Calculated properties

O vacancy with added N near the amorphous Al2O3/amorphous InGaZn4O7 interface (1.0 Å into the amorphous InGaZn4O7 from interface 1) was studied in HSE06 hybrid DFT (remark: one site in one model; a metastable level; includes a wider rearrangement of the stack; this method missed its lab check), where its (+1/0) charge transition level above the VBM of amorphous InGaZn4O7 equals 1.23 eV.
an O vacancy near the interface of amorphous HfO2 on amorphous InGaZn4O7 (0.9 Å into the amorphous InGaZn4O7 from interface 2) was studied in HISS (remark: one site in one model; the same calculation in HSE06 missed its lab check), where its (+1/0) charge transition level above the VBM of amorphous InGaZn4O7 equals 2.20 eV.